Calculated properties

Task: estimate the DFT-r2SCAN result for the (10-12) surface plane of Mg$_{2}$ZnO$_{3}$ (magnesium zinc oxide) [P-3m1].
Answer: E$_{surf}$ 1.00 J/m²